Simulation summary

According to vdW-DF2, Co2 Fe1 (R3m) (-3% (10-10) biaxial strain) has a magnetic moment of 1.8 μB/atom.